When an O vacancy near the o-HfO2(100)/a-SiO2 interface (2.1 Å deep in the a-SiO2 layer measured from interface 2, bonded to 2 Si) is calculated with HSE06 (remark: one site in one model; a metastable level; not converged with the cell's size; this method missed its lab check), the (+2/+1) charge transition level above the VBM of orthorhombic HfO2 is 2.43 eV, the (+2/+1) transition level below the conduction band minimum of orthorhombic HfO2 is 3.60 eV, the thermodynamic charge-state transition energy (+2/+1) measured from the valence band top of amorphous SiO2 is 2.89 eV and the (+2/+1) charge transition level below the CBM of amorphous SiO2 is 4.59 eV.